1. double perovskite NaBa2IO6, p-type conduction: r2SCAN with spin–orbit coupling highest power factor over relaxation time (300 K) 32 ×10¹⁰ W/(m K² s), highest power factor over relaxation time (600 K) 46 ×10¹⁰ W/(m K² s), highest power factor over relaxation time (900 K) 48 ×10¹⁰ W/(m K² s)
2. AgBS2 [I-42d], conduction-band electrons: HSE06 with spin–orbit coupling highest power factor over relaxation time (300 K) 2.5 ×10¹⁰ W/(m K² s), highest power factor over relaxation time (600 K) 7.9 ×10¹⁰ W/(m K² s), highest power factor over relaxation time (900 K) 21 ×10¹⁰ W/(m K² s)
3. LaCuW2O8 [P-1], conduction-band electrons: r2SCAN with spin–orbit coupling (remark: The undoped crystal's own electrons and holes change the coefficient by 10 μV/K or more up to 10¹⁸ per cm³ at 900 K, and the second set's often at heavier doping and lower temperature too. Those values hang on the gap, and on giving electrons and holes the same relaxation time. r2SCAN usually makes a gap too narrow. HSE06 gives these bands a gap of 2.64 eV) Seebeck coefficient at 900 K (doping 1e+18 per cm³) -706 μV/K, Seebeck coefficient at 900 K (doping 1e+19 per cm³) -562 μV/K, Seebeck coefficient at 900 K (doping 1e+20 per cm³) -363 μV/K, Seebeck coefficient at 900 K (doping 1e+21 per cm³) -159 μV/K
4. silver hexafluoroantimonate(V) [Ia-3], conduction-band electrons: r2SCAN with spin–orbit coupling highest power factor over relaxation time (300 K) 3.2 ×10¹⁰ W/(m K² s), highest power factor over relaxation time (600 K) 8.6 ×10¹⁰ W/(m K² s), highest power factor over relaxation time (900 K) 16 ×10¹⁰ W/(m K² s)
5. Sr2PrSbO6 [P21/c]: r²SCAN rms displacement along one axis at 0 K (Sr) 0.042 Å, rms displacement along one axis at 0 K (Pr) 0.032 Å, rms displacement along one axis at 0 K (Sb) 0.028 Å, rms displacement along one axis at 0 K (O) 0.060 Å
6. Er2OS2 [P21/c]: r²SCAN (remark: without LO-TO splitting) highest zone-center phonon frequency 539 cm-1
7. γ-copper(II) molybdate, temp. 600 K: r²SCAN median speed (heat carriers along the worst direction) 1.7 km/s, median lifetime (heat carriers along the worst direction) 3.3 ps
8. Dy3BeCrS7 [P63], at 600 K: r²SCAN frequency below which heat is carried (50%) 38 cm-1, frequency below which heat is carried (90%) 157 cm-1